orthorhombic CsRbPdSe2 [Imm2, orthorhombic]; DFT (PBEsol); isotropic aggregate VS: 1.512 km s⁻¹; θD from elastic constants: 162.2 K
tetragonal Mn2ZnAl [P4/mmm, tetragonal]; r2SCAN meta-GGA; isotropic aggregate VS: 3.280 km s⁻¹; θD from elastic constants: 452.4 K
LaYNi7 [R3m]; MACE-MPA-0 (machine-learned potential); isotropic aggregate VS: 2.537 km s⁻¹; θD from elastic constants: 345.2 K
tetragonal Ba4Ru4As3PF4 [I4mm, tetragonal]; PET-MAD-S 1.6 (machine-learned potential); isotropic aggregate VS: 2.402 km s⁻¹; θD from elastic constants: 291.3 K